Formula, Symmetry, Method, Result
Ba8HfIr4Ta3O24, Pm-3m, r2SCAN, density ρ 9.18 g/cm3; energy above the lowest-energy combination of other phases 19 meV/atom; atomization energy per atom 6.27 eV per atom; Fermi-level density of states 0.17 per eV per atom
zirconium germanide (Zr5Ge4), Pnma, r2SCAN, density ρ 7.11 g/cm3; atomization energy per atom 5.81 eV per atom; Fermi-level density of states 0.403 per eV per atom